Simulation summary

At the r²SCAN+U level, Co2Pd2O7 (space group Fd-3m, #227) shows an elastic constant C11 of 329 GPa, an elastic constant C12 of 105 GPa and an elastic constant C44 of 65.5 GPa. According to r²SCAN, Sr2AuSn6 (space group Amm2) has a 5d orbital population per Au atom (occupied states) of 9.7, a barycentre of the filled part of the Au 5d band referenced to the Fermi energy of -5.33 eV, a 5s orbital population per Sn atom (occupied states) of 1.6, a barycentre of the filled part of the Sn 5s band referenced to the Fermi energy of -7.20 eV, a 5p orbital population per Sn atom (occupied states) of 2.9 and a barycentre of the filled part of the Sn 5p band referenced to the Fermi energy of -2.58 eV. At the r²SCAN level, TiPd8Cu2 (space group C2/m, #12) shows a perceptual lightness L* of 86, a CIE a* of 2, a color parameter b* of 3 and a C*_ab of 3. According to r²SCAN, Ca4Ga2Ge5 (space group P2/m, #10) has a C_abs/V of a small sphere in water (400–700 nm) of 13 μm²/μm³ and a C_abs/V of a small sphere in water (700–1350 nm) of 8.6 μm²/μm³. At the r²SCAN level, MgNiRuGe (space group F-43m, #216) shows a shear modulus μ of 63.6 GPa, a Young's modulus of 170 GPa, a Poisson coefficient of 0.33, a ρ_calc of 8.11 g/cm³, a bulk modulus (K) of 171 GPa and an A^U of 0.60. At the r²SCAN+U level, Mg(VO)4(PO4)4 (space group P1, #1) shows an average electron effective mass of 3.00 m₀. According to r²SCAN+U, CrTiF5 (space group C2/m, #12) has an energy above the convex hull of 17 meV per atom and a ρ_calc of 3.20 g/cm³. According to HSE06, NdNiB5O10 (space group P21/c, #14) (remark: 4f moments left out) has a largest sphere-integrated Ni moment magnitude of 1.74 Bohr magnetons. According to r²SCAN shifted to the HSE06 gap, Sr2BN2Br (space group R-3m, #166) has a long-wavelength limit of the optical refractive index n_∞ of 1.85, an optical permittivity ε_opt of 3.41, a n at 589 nm of 1.89, a birefringence Δn at long wavelengths of 0.119, a birefringence at 589 nm of 0.133 and a V-number of 30. According to r²SCAN+U, UMoO5 (space group Pcca, #54) has an E_f of -2.75 eV/atom. According to r²SCAN+rVV10, Ba6Sb2AsTe (space group P21/c) has a principal EFG component V_zz at the Sb site of 6.63 ×10²¹ V/m², a η of the EFG at Sb of 0.94, a Sb quadrupolar coupling constant C_Q (absolute value) of 87.1 MHz, a position of the highest-frequency peak in the antimony NQR spectrum of 23.3 MHz, a principal EFG component V_zz at the As site of 4.28 ×10²¹ V/m² and a η of the EFG at As of 0.62. At the r²SCAN level, Fe3Ni (space group P2/m, #10) shows an ε″ (interband, 0.5 eV) of 37, an ε″ (interband, 0.75 eV) of 25, an ε″ (interband, 1 eV) of 28, an ε″ (interband, 1.25 eV) of 22, an ε″ (interband, 1.5 eV) of 21 and an ε″ (interband, 2 eV) of 18. At the r²SCAN level, Pb4CmF11 (space group R3m, #160) shows a magnitude of the Cm spin magnetic moment with spin-orbit coupling of 6.33 Bohr magnetons and a total m_s (with SOC) of 6.84 μB per formula unit. According to r²SCAN, Ti4Ga3 (space group P6/mmm, #191) has a perceptual lightness L* of 78, a CIE a* of 2, a color parameter b* of 2 and a C*_ab of 3. According to r²SCAN, ScHfZrCu (space group P4mm, #99) has a principal EFG component V_zz at the Cu site of -1.99 ×10²¹ V/m², a η of the EFG at Cu of 0.00, a Cu quadrupolar coupling constant C_Q (absolute value) of 10.6 MHz and a position of the highest-frequency peak in the copper NQR spectrum of 5.29 MHz. At the r²SCAN level, Ca6MgIn (space group I4/mmm, #139) shows an E_f of -0.18 eV/atom.